First-principles data

Compound	Space group	System	Theory	Remark	Result
Mn1 O6 Sr2 Ti1	Fm-3m	shear strain of +1.8% between the [001] and [110] directions	DFT (LDA)	-	average nearest-neighbour interatomic distance 2.033 angstrom; minimum first-shell distance around Sr 2.665 angstrom; longest Sr bond length in the first coordination shell 2.704 angstrom
Si2 Ta1 Ti1	R-3m	-	revPBE	-	electronic density of states at the Fermi level N(EF) 0.642 states/eV per atom; mean Fermi speed 4.693 10⁵ m/s
ZrTiS4	P4/nbm	started as Pban	r²SCAN+rVV10	-	mean atomic volume 19.6 Å³ per atom
Ba1 Fe2 O6 Ti1	R3	uniaxial [0001] strain of +2%, laterally clamped	SCAN	-	net magnetic moment μ 0.00 μB/atom
C2 K2 Pt1	P-3m1	-	HSE06@PBE	-	calculated electronic band gap 1.67 eV
Ge1 Ir1 Ni1 Si1	Pmn21	in the unit cell of IrPtGeSi	DFT-PBEsol	-	density of states within about 0.2 eV of the Fermi energy 0.226 states/eV per atom
Mo2 S3 Se1	P3m1	shear strain of +2.4% between the [11-20] and [0001] directions	PBE+D3(BJ)	doubtful	average electron effective mass 0.57 m_0
L12 Ni3Ge	-	at 4 GPa	AM05	-	softest optical mode frequency at q = 0 (negative if unstable) 216.9 cm⁻¹